formula & case & theory & remark & log10 of the equilibrium fractional coverage by the intact molecule at 250 °C, ignoring reactions \\
\hline
bare W(110) & tetrakis(dimethylamido)hafnium adsorbed on a full inhibitor layer of 1-hexene (bound by BuCHCH2 → C6H11* + ½ H2; 3.4 per nm²), 1.48 nm² cell, gas at 10 Pa & transition-state theory on r²SCAN+rVV10 & not checked against measurements; with estimated vibrations & -7.6 \\